First-principles data

clean Cu(111) surface, surface Cu atom (bonded to 9 Cu, and to O of the adsorbate; 0.2 Å above the adsorbate-free surface's top heavy atom; one of 2 alike) beside intact adsorbed Hf(OtBu)4, at a coverage of 0.67/nm² by r²SCAN on r²SCAN+rVV10 geometries → Bader charge of Cu (ground state) 0.20 e, Bader charge of Cu (with the core hole, counting its charge) 0.70 e
pristine NiAl(110), ordered monolayer of the phosphonic acid C4H11O3P (R-PO(OH)2 → RPO3* + H2, R = butyl), molecules packed at 4.33 per nm², 1 to a cell by BEEF-vdW on rev-vdW-DF2 geometries (remark: this kind of calculation missed its lab check; such changes were mostly too negative) → change in work function on coating -1.99 eV
NiSi (space group Pnma), Bi migration by the vacancy mechanism, on Si's site, paired with a vacancy of Si, axes b < a < c by r²SCAN → Bader charge of Bi (in the lowest state) 0.40 e, magnetic moment of Bi (in the lowest state) 0 μB, relaxation volume (in the lowest state) 8.3 Å³, shortest Bi-Ni distance (in the lowest state) 2.44 Å, shortest Bi-Si distance (in the lowest state) 2.76 Å
H3PO4-induced Si–O scission of Si(OSiH3)2(NH2)-OSiH3 (SiON cluster model) in water, microsolvated by 3 extra waters, 1 mol/L etchant, associative route by B3LYP-D4/C-PCM (remark: this method missed its lab check; probably overstates the barrier, as another protonated group would leave first; rough, as its top isn't a saddle) → Gibbs energy rise at 25 °C (between the two points that set ωB97M-V's barrier) 39.5 kJ/mol
zinc blende GaSb, V_Sb–H_i pair, charge 0, atom: Ga with 3 Sb at 2.61 Å, 3.1 Å from the defect by r²SCAN ΔSCF (remark: such values missed their lab check, which had only other elements; one k-point can split like atoms by about 0.3 eV; less sure, as charge may have moved towards the hole) → core-level Ga 2p binding-energy shift (relative to the perfect crystal) 0.29 eV, final-state (screening) part of the Ga 2p shift (relative to the perfect crystal) -0.19 eV
added Ni atom in a-HfSiO4, charge state q = +2, electron chemical potential at midgap, average over the cells' most stable sites by r²SCAN+rVV10 on r²SCAN geometries (remark: not checked against measurements; a learned potential made the glass) → solution energy (against bulk Ni) 1.13 eV, solution energy (against a free Ni atom) -3.72 eV
C dangling bond (backed by three C, a C on a Si site of the top layer) with added O near the interface of SiO2 on the polar faces of 4H-SiC (model 4), depth 1.1 Å in the 4H-SiC, SiO2 on Si-face (0001), interface 1 by r²SCAN (remark: one site in one model; the site was built around H, so may be tight; a lower structure may be missing; the defect moves or rebonds away from this site; not checked against measurements) → binding energy (positive if bound) relative to a free O atom (charge 0 before and after) 4.67 eV, binding energy (positive if bound) relative to a free O atom (Fermi level at mid-gap of 4H-SiC) 4.67 eV
GaSb (space group F-43m) doped with 5.5×10²⁰ cm⁻³ Ge occupying 3.12% of the Sb sublattice, ordered doping with neutral centers, lattice parameters constrained to undoped r2SCAN+rVV10 values, excluding spin-orbit coupling by TASK on r²SCAN geometries (remark: not checked against measurements) → Fermi level below the valence band edge (undoped host with as many holes in jellium) 0.272 eV
Cl_O in a-InGaZnO4, averaged across sites by HSE (remark: a learned potential made the glass; not checked against measurements; a lower hop is often missed; one hop doesn't show how mobile it is) → lowest single-hop barrier (charge +1, Cl moves to another place) 1.85 eV
short-circuited TiN(111)/Al0.67Sc0.33N(0001)/TiN(111) capacitor with a wurtzite film and Ti-terminated electrodes, 8 cation planes thick, ordered alloy with zigzag chains of the rarer cation, rock-salt TiN strained to fit the film, single domain, with In in place of all the outermost cations at its top interface, polarized toward the top interface by RPBE on r²SCAN+rVV10 geometries (remark: not checked against measurements; the electrode is strained by up to 5.6%; an interface reacted) → out-of-plane electric field in the film (negative if it opposes the polarization) 3.3 MV/cm
zircon (ZrSiO4), P_Si–V_O pair, charge 0, spin 1/2, about Cs symmetry, nucleus: Si with 4 O at 1.63 Å, 3.62 Å from the atom with the most spin by PBEsol on HSE06 geometries → net spin on the atom (in its Voronoi cell) 0.006 electrons
cubic GaAs, Co_Ga, charge -1, spin 3/2, about Td symmetry, nucleus: Ga with 4 As at 2.45 to 2.46 Å, 8.01 Å from the atom with the most spin, mean of 12 alike by DD-PBE0 on HSE06 geometries (remark: the isotropic part lacks core polarization) → isotropic ⁶⁹Ga hyperfine coupling a 3.91 MHz, axial ⁶⁹Ga hyperfine coupling b (A∥ = a + 2b) 0.24 MHz